Formula & System & Functional & Remark & Result \\
\hline
Al(acac)(CH$_3$)$_2$(a) = Al(acac)(CH$_3$)(a) + CH$_3$(a) on Rh(100) & acac: acetylacetonate & harmonic transition-state theory on rev-vdW-DF2 & this method missed its lab check on barriers & base-10 logarithm of the forward reaction rate constant in s⁻¹ at 200 °C 11.7; base-10 logarithm of the forward reaction rate constant in s⁻¹ at 300 °C 11.8; base-10 logarithm of the forward reaction rate constant in s⁻¹ at 400 °C 11.9; log10 k$_b$ (s⁻¹ per site, unit coverages) at 300 °C 5.5; log10 of the reaction probability per gas-surface collision at 300 °C 0.0 \\
dissociation of adsorbed H$_2$O$_2$ into adsorbed OOH and H on CO-precovered Ir(111) (7.8 CO per nm²) & simulation cell of 1.03 nm² in the surface plane & harmonic transition-state theory on RPBE//rev-vdW-DF2 & the layer rearranges into a higher form than its reference, and a lower one may exist; the reactant is unbound in this method, so this means little & base-10 logarithm of the forward reaction rate constant in s⁻¹ at 200 °C 7.6; base-10 logarithm of the forward reaction rate constant in s⁻¹ at 300 °C 8.6; base-10 logarithm of the forward reaction rate constant in s⁻¹ at 400 °C 9.3 \\
breakdown of CCHCHCCHC already adsorbed on Al/Ru-terminated RuAl(110) into CCHCHC* and CHC* & - & harmonic transition-state theory on RPBE//rev-vdW-DF2 & - & base-10 logarithm of the forward reaction rate constant in s⁻¹ at 200 °C 2.7; base-10 logarithm of the forward reaction rate constant in s⁻¹ at 300 °C 4.6; base-10 logarithm of the forward reaction rate constant in s⁻¹ at 400 °C 5.9; log10 k$_b$ (s⁻¹ per site, unit coverages) at 300 °C 2.8 \\
reaction Al(CH3CH(CH2)CH3)2(CH3O)* → Al(CH3CH(CH2)CH3)2* + CH3O* on Al-terminated D023-ZrAl3(110) & - & harmonic transition-state theory on optB88-vdW//rev-vdW-DF2 & the same calculation in rev-vdW-DF2 missed its lab check on barriers & base-10 logarithm of the forward reaction rate constant in s⁻¹ at 200 °C 5.5; base-10 logarithm of the forward reaction rate constant in s⁻¹ at 300 °C 6.9; base-10 logarithm of the forward reaction rate constant in s⁻¹ at 400 °C 7.9; log10 k$_b$ (s⁻¹ per site, unit coverages) at 300 °C 7.3; log10 of the reaction probability per gas-surface collision at 300 °C 0.0 \\
reaction MoO2(acac)2* → MoO(acac)2* + O* on Mo(110) precovered with 1.1 acac per nm² & 1.75 nm² cell, acac: acetylacetonate & harmonic transition-state theory on optB88-vdW//rev-vdW-DF2 & the same calculation in rev-vdW-DF2 missed its lab check on clean surfaces' barriers; the program warned about an electronic state; the saddle has no imaginary mode on a rigid slab; the search may have missed a lower arrangement of the layer; may be too fast, as any rise to the separated fragments isn't counted & base-10 logarithm of the forward reaction rate constant in s⁻¹ at 200 °C 8.7; base-10 logarithm of the forward reaction rate constant in s⁻¹ at 300 °C 9.4; base-10 logarithm of the forward reaction rate constant in s⁻¹ at 400 °C 9.9 \\
cyclo[CH(SiI$_2$)CHCHCHCH]* → cyclo[CH(SiI)CHCHCHCH]* + I* on the Ni/Si-terminated NiSi(010) surface (axes b < a < c) & - & harmonic transition-state theory on r²SCAN+rVV10//rev-vdW-DF2 & the same calculation in rev-vdW-DF2 missed its lab check on barriers; a bond is so stretched that an adsorbate may be little more than its pieces & base-10 logarithm of the forward reaction rate constant in s⁻¹ at 200 °C 11.1; base-10 logarithm of the forward reaction rate constant in s⁻¹ at 300 °C 11.3; base-10 logarithm of the forward reaction rate constant in s⁻¹ at 400 °C 11.5 \\
the reaction AlH3(N(CH3)3)* → AlH2(N(CH3)3)* + H* on Al-terminated Al3Ta(110) precovered with 17.9 Ta per nm² & 1.4 nm² cell & harmonic transition-state theory on optB88-vdW//rev-vdW-DF2 & the same calculation in rev-vdW-DF2 missed its lab check on clean surfaces' barriers; a bond is so stretched that an adsorbate may be little more than its pieces; an adsorbed state may be short-lived; it may split as it lands; no saddle, as the path falls straight to the products; may be too fast, as any rise to the separated fragments isn't counted & base-10 logarithm of the forward reaction rate constant in s⁻¹ at 200 °C 11.7; base-10 logarithm of the forward reaction rate constant in s⁻¹ at 300 °C 11.9; base-10 logarithm of the forward reaction rate constant in s⁻¹ at 400 °C 12.1 \\
the reaction SiH3N(CH3)2* → N(CH3)2* + SiH3* on Ni-terminated δ-Ni2Si(100) (axes b < a < c) precovered with 2.9 CH2CHCH2 per nm² & 1.05 nm² cell & harmonic transition-state theory on r²SCAN+rVV10//rev-vdW-DF2 & the same calculation in rev-vdW-DF2 missed its lab check on clean surfaces' barriers; the layer rearranges into a higher form than its reference, and a lower one may exist; it may split as it lands; the barrier may be too high, as the path starts above the reactants' lowest state; may be too fast, as any rise to the separated fragments isn't counted & base-10 logarithm of the forward reaction rate constant in s⁻¹ at 200 °C 1.1; base-10 logarithm of the forward reaction rate constant in s⁻¹ at 300 °C 2.9; base-10 logarithm of the forward reaction rate constant in s⁻¹ at 400 °C 4.2 \\